When Sr(N3)Cl in P2_1/m is calculated with DFT (r2SCAN), the energy separation between the two highest valence bands is 0.00 eV.
When Cs3TlGe2O7 in C2/c is calculated with DFT (r2SCAN), the volume per atom is 21.2 Å³ per atom.
When MnPd15Sn4 in P4/mmm is calculated with DFT (r2SCAN), the Mn 3d partial density of states at the Fermi level per eV per Mn atom is 0.20, the Pd 4d partial density of states at the Fermi level per eV per Pd atom is 0.41, the Sn 5s partial density of states at the Fermi level per eV per Sn atom is 0.069 and the Sn 5p partial density of states at the Fermi level per eV per Sn atom is 0.17.
When BaCaHgP2 in Cmc2_1 is calculated with r2SCAN+rVV10, the average electron effective mass is 0.25 m0.